PW91 predicts that Ag5CuBi2 (Pmm2) has a DOS within ~0.2 eV of EF of 0.387 states/eV per atom.